| Compound | Space group | Method | Remark | Result |
|---|---|---|---|---|
| tetragonal AlSe4V | I-4, No. 82 | PET-OMat-S (machine-learned potential) | without LO-TO splitting | highest zone-center phonon 361 cm-1 |
| tetragonal ordered Cd0.5Zn0.5Se | P-4m2, No. 115 | MACE-MPA-0 (machine-learned potential) | - | volume 27 Å³/atom |